Ti2Pt2NiCuZn2 (P-4m2)
functional: HSE06
electronic DOS in a window of about ±0.2 eV centered on the Fermi energy: 0.560 states/eV per atom

IrAl3 (P2/c), on the lattice of AgAl3
functional: HSE06
remark: doubtful: differences from other cells or methods may come from unequal k-meshes, smearings or other settings
electronic DOS in a window of about ±0.2 eV centered on the Fermi energy: 0.320 states/eV per atom

Ti2O (Pnnm), on the lattice of Zr2O
functional: r2SCAN
electronic DOS in a window of about ±0.2 eV centered on the Fermi energy: 0.592 states/eV per atom
unscreened plasma energy averaged over polarisation directions: 2.659 eV
directionally averaged resistivity–mean free path product: 21.11 10⁻¹⁶ Ω m²

Sc2PdAg (P4/mmm)
functional: rMS-RPBEl
electronic DOS in a window of about ±0.2 eV centered on the Fermi energy: 0.752 states/eV per atom
average v$_{F}$: 5.107 10⁵ m/s

hexagonal SrCuAg (P$\bar{6}$m2)
functional: mBEEF
electronic DOS in a window of about ±0.2 eV centered on the Fermi energy: 0.393 states/eV per atom

tetragonal Ca$_{2}$Zn$_{3}$La (P4/mmm)
functional: PBEsol
electronic DOS in a window of about ±0.2 eV centered on the Fermi energy: 0.816 states/eV per atom
unscreened plasma energy averaged over polarisation directions: 3.970 eV
intraband plasma energy for polarisation parallel to the basal plane: 4.333 eV
ħω_p,c: 3.119 eV
directionally averaged resistivity–mean free path product: 14.49 10⁻¹⁶ Ω m²
basal-plane ρλ: 12.22 10⁻¹⁶ Ω m²

cubic ZnNi$_{2}$Sb (Fm$\bar{3}$m), lattice parameters set to MgNi$_{2}$Sb values
functional: LDA (VWN)
electronic DOS in a window of about ±0.2 eV centered on the Fermi energy: 0.394 states/eV per atom
average v$_{F}$: 6.200 10⁵ m/s
largest local magnetic moment (spin contribution): 0.000 Bohr magnetons

tetragonal LaPdPb$_{2}$Si (I4mm)
functional: LDA
electronic DOS in a window of about ±0.2 eV centered on the Fermi energy: 0.278 states/eV per atom

tetragonal RuIrCu (P4/nmm)
functional: OFR2
electronic DOS in a window of about ±0.2 eV centered on the Fermi energy: 0.766 states/eV per atom

tetragonal TaNbRu$_{4}$Rh$_{2}$ (P4/mmm)
functional: PBEsol
electronic DOS in a window of about ±0.2 eV centered on the Fermi energy: 0.943 states/eV per atom
polycrystalline shear modulus in the Voigt-Reuss-Hill approximation: 150.7 GPa
Young's modulus (Voigt–Reuss–Hill average): 386.8 GPa
elastic tensor component C$_{11}$: 535.2 GPa
elastic tensor component C$_{12}$: 126.0 GPa
elastic tensor component C$_{13}$: 234.0 GPa

rhombohedral Ag$_{5}$In (R32)
functional: LDA
electronic DOS in a window of about ±0.2 eV centered on the Fermi energy: 0.278 states/eV per atom

Sn2InN (R-3m)
functional: r²SCAN+SOC
electronic DOS in a window of about ±0.2 eV centered on the Fermi energy: 0.299 states/eV per atom
average v$_{F}$: 10.77 10⁵ m/s

tetragonal Ti$_{3}$RePd$_{2}$ (P4/mmm), lattice parameters set to Ti$_{3}$ReNi$_{2}$ values
functional: LDA
electronic DOS in a window of about ±0.2 eV centered on the Fermi energy: 0.950 states/eV per atom

tetragonal IrNiCu$_{2}$ (P4mm)
functional: vdW-DF3-opt1
electronic DOS in a window of about ±0.2 eV centered on the Fermi energy: 1.060 states/eV per atom
average v$_{F}$: 2.754 10⁵ m/s

tetragonal TaNbWMo (I4/mmm), -1.5% biaxial strain parallel to (001), zero out-of-plane strain
functional: PBEsol
electronic DOS in a window of about ±0.2 eV centered on the Fermi energy: 0.569 states/eV per atom
E$_{strained}$ − E$_{unstrained}$: 13.99 meV per atom
average in-plane stress (σ$_{xx}$ + σ$_{yy}$)/2 (tensile > 0): -9.377 GPa

tetragonal AgAl$_{4}$Si (P4/mmm)
functional: r2SCAN
remark: doubtful
electronic DOS in a window of about ±0.2 eV centered on the Fermi energy: 0.321 states/eV per atom